{"compound": "Pd8 Se1 Zn2", "space_group": "P4/mmm, No. 123", "system": "neutral Pd-on-Se antisite (Pd_Se), 44 atoms per supercell, pure elements as reference", "method": "PET-MAD-S 1.6 (machine-learned potential)", "formation enthalpy [eV]": 2.26}